DFT results

| Compound | Case | Theory | Remark | Axial ⁹¹Zr hyperfine coupling b (A∥ = a + 2b) [MHz] |
|---|---|---|---|---|
| m-ZrO2 | beryllium replacing zirconium, charge -1, spin 1/2, about C1 symmetry, nucleus: Zr with 7 O at 2.05 to 2.21 Å, 2.2 Å from the atom with the most spin | DD-PBE0 on HSE06 geometries | this charge is never the stable one; the isotropic part lacks core polarization | -0.83 |